crystal & symmetry & system & functional & remark & result & observed \\
\hline
Mg$_{2}$SiO$_{4}$ & Cmc2$_{1}$ & - & HSE06 & - & computed max. energy gap near E$_{F}$ 6.795 eV; computed gap between the highest occupied and lowest unoccupied levels 6.795 eV & Mg2SiO4 (forsterite, Pnma): optical gap 7.5 eV (single crystal, onset of absorption, possibly excitonic, band gap may be higher, optical transmission) \\
(0 1 0)-oriented GeO$_{2}$ surface & Pna2$_{1}$ & d$_{slab}$ = 7.2 Å & HSE06 & - & VBM depth below vacuum 9.14 eV & - \\
Au6CuAl2 & Fmmm & (001) surface, 12.4 Å film & PET-OMat-S (machine-learned potential) & - & surface energy σ 0.89 J/m^2 & - \\
(0 1 0)-oriented ZrVS$_{4}$ surface & Pc & d$_{slab}$ = 12.0 Å & HSE03 & doubtful: it includes the strain energy of another functional's geometry & surface energy σ 0.83 J/m^2 & - \\
Ca2CdI6 & C2/m & sheet, 3 layers & rVV10 & - & EA 4.30 eV & - \\
(0 0 1)-oriented Co$_{4}$Ni$_{5}$ surface & I4/mmm & d$_{slab}$ = 3.5 Å & HISS & doubtful: it includes the strain energy of another functional's geometry & surface energy σ 1.22 J/m^2 & - \\
Hf$_{5}$Rh$_{4}$Cu & P4/mmm & neutral copper vacancy (V$_{\mathrm{Cu}}$), 40-atom cell, chemical potentials of the pure elements & PBEsol & - & defect formation energy 1.35 eV & - \\
Sn$_{2}$SSe & R3m & neutral tin vacancy (V$_{\mathrm{Sn}}$) (next to 3 Se), 28 atoms/cell & HSE06 & - & computed gap between the highest occupied and lowest unoccupied levels 0.000 eV & - \\
Y$_{3}$RhAgPdGa$_{3}$ & P$\bar{6}$ & - & PBEsol & - & V/N 19.3 Å³ per atom & - \\
BaCuSbSe$_{3}$ & P$\bar{1}$ & cadmium incorporated on the antimony sublattice (Cd$_{\mathrm{Sb}}$), substituted fraction x = 1/6 & r2SCAN & - & energy of substitution -1.03 eV & - \\
(1 1 0)-oriented Rb$_{3}$CoH$_{6}$ surface & Fm$\bar{3}$m & d$_{slab}$ = 8.9 Å & r2SCAN & - & EA 1.46 eV & - \\
ZnNbF$_{6}$ & R$\bar{3}$ & - & r2SCAN+rVV10 & - & average DOS within approximately ±0.2 eV of the Fermi level 1.454 states/eV per atom & - \\